Calculated properties

With HSE06 with r²SCAN's spin-orbit shift, we obtain for the 2D heterostructure WSSe/ZnPS₃ a calculated bandgap of ZnPS₃ of 3.43 eV and a calculated bandgap of WSSe of 1.90 eV.
With r²SCAN+rVV10, we obtain for the CdC₄N₂H₄Cl₂ homobilayer (remark: this method failed a lab check: normal stiffness) an interlayer normal stiffness of 60.2 GPa/nm.
Calculations on Al(100) [Fm3̄m]/GeS(100) [Pnma] with r²SCAN+rVV10 yield a d_min (film–substrate) of 2.80 Å and a dipole potential step across the interface of 0.136 eV.
Calculations on amorphous SiO₂/HfO₂ with a mixed-oxide dipole layer (75% Zr, 25% Ge) with r2SCAN (remark: a learned potential made the glass) yield a ΔVth of -0.097 V, an increase in stack thickness of 2.65 Å and an energy per cation with respect to the bulk crystalline oxide of 0.347 eV.